Calculated properties

* Sb3GaSe4Te2, Cl substituting for Se (site 3 of 4) in a sheet, 1 in 8: TPSS (remark: doubtful) work function 4.39 eV
* WN (tungsten mononitride) [P63mc], (10-10) surface plane, 7.5-Å-thick slab: GGA-PBEsol work function 4.44 eV [lab value: WN (phase not stated): work function 5 eV]
* SiC (silicon carbide) [Pmma], (100) surface plane, 4.5-Å-thick slab: r2SCAN meta-GGA work function 5.08 eV [lab value: SiC (4H, P63mc): work function 4.5 eV]
* monoclinic tungsten diphosphide, (110) surface plane, 5.8-Å-thick slab: GGA-PBEsol work function 4.94 eV
* ZnO (zinc(II) oxide), (110) film, ≈10 Å thick, Zn → Cu substitution at the outermost Zn sites: GGA-PBE work function 5.76 eV
* delta′-dititanium nitride [I41/amd], (110) surface plane, 5.8-Å-thick slab: GGA-PBEsol work function 3.34 eV
* rock salt titanium mononitride [Fm-3m], (001) surface plane, 6.3-Å-thick slab: GGA-PBE work function 2.92 eV [lab value: TiN (Fm-3m): work function 4.5 eV]
* B20 manganese monosilicide, (001) surface plane, 4.5-Å-thick slab: WC work function 4.45 eV
* PtPdGeSi [Pmn21], (100) surface, 7.1 Å film: optB88-vdW work function 4.72 eV
* AlGaIrRu [P4mm], (110) surface plane, 4.2-Å-thick slab: MS2 work function 4.83 eV
* L12 Pt3Ag, (111) surface plane, 9.1-Å-thick slab: RPBE work function 5.11 eV
* RuTiSi, (001) film, thickness ≈ 7 Å, indices referred to the ordered cell, C substituted for the outermost Si: DFT-LDA work function 3.48 eV
* PdPtSi2 [Pmc21], (010) surface plane, 6.1-Å-thick slab: GGA-PBE work function 4.87 eV
* MoGeSi [I4mm], (100) surface, 6.6 Å film: GGA-PBE work function 4.62 eV
* CsCl-type cerium monotelluride, (110) surface plane, 10.6-Å-thick slab: DFT-LDA work function 3.10 eV
* C49-titanium disilicide, (001) surface plane, 7.2-Å-thick slab: GGA-PBE work function 4.43 eV [lab value: TiSi2 (Fddd): work function 3.95 eV]
* WGe2 (tungsten digermanide) [I4/mmm], (001) surface plane, 8.3-Å-thick slab: rVV10 work function 4.71 eV
* NiB [Cmcm], (001) surface, 6.0 Å film: GGA-PBEsol work function 5.31 eV
* Ni3Sn-type InTi3, (0001) surface plane, 7.1-Å-thick slab: GGA-PBEsol work function 4.27 eV
* Ni3Ru [Pmmn], (100) surface plane, 8.2-Å-thick slab: optB88-vdW work function 5.18 eV
* GeS2, In substituting for Ge in a sheet, 25% In: LAK work function 6.53 eV
* TiSi (titanium monosilicide) [Cmmm], (100) surface plane, 5.4-Å-thick slab: DFT-LDA work function 4.19 eV
* NiPtSi2 [Pmc21], (010) surface plane, 5.9-Å-thick slab: GGA-PBEsol work function 4.67 eV
* NiCoB2 [Pmn21], (100) surface plane, 4.5-Å-thick slab: GGA-PBEsol work function 5.35 eV